{"compound": "Ac2O2Te", "space_group": "I4/mmm, tetragonal", "method": "the study of doping limits (r2SCAN+rVV10, against HSE06's band edges)", "p-type doping limit above the valence-band top [eV]": -0.41, "n-type doping limit below the conduction-band bottom [eV]": -1.00}
{"compound": "ordered Ge0.25Si0.75", "space_group": "P-3m1, trigonal", "method": "the study of doping limits (r2SCAN+rVV10, against HSE06's band edges)", "p-type doping limit above the valence-band top [eV]": -1.82, "n-type doping limit below the conduction-band bottom [eV]": -0.61}